crystal; space group; functional; mass density [g/cm^3]; average nearest-neighbor distance ⟨dNN⟩ [Å]; unit-cell edge length a [Å]; c-axis length [Å]; mean bond length between the Ag site and its 8 nearest neighbours [Å]
AgNiSn2; P-3m1; PBE; 8.244; 2.662; 4.140; 5.481; 2.856